First-principles data

crystal & space group & functional & alloy formation enthalpy from the P2/c parent compounds HfTiO4 and ZrTiO4 [meV atom⁻¹] \\
\hline
Ti2ZrHfO8 & P2 & AM05 & 0.108 \\